| formula | symmetry | case | theory | remark | ω_max(Γ) [cm⁻¹] |
|---|---|---|---|---|---|
| chlorine monofluoride | P2₁/c, #14 | - | r2SCAN+D3(BJ) | without LO-TO splitting | 692 |
| TiAl3-type InPd₃ | - | +2.25% uniaxial strain along [110] | DFT-PBEsol | without LO-TO splitting | 205 |
| MgCu2SbS4 | I-42m | - | PET-OMat-S (machine-learned potential) | without LO-TO splitting | 336 |
| Al₂AsPSe₈ | C2, #5 | - | rVV10 | without LO-TO splitting | 393 |